Computed values

La1 N2 (space group C2/c, monoclinic) | r2SCAN meta-GGA | volume 14.7 Å³/atom